DFT results

- monoclinic C10H8Br2Fe (space group P21), at 4 GPa: rVV10 lowest zone-centre optic mode frequency (negative when imaginary) 48.53 cm^-1
- tetragonal ordered Sn0.5Si0.5As (space group I-42d): vdW-DF-cx lowest zone-centre optic mode frequency (negative when imaginary) 41.42 cm^-1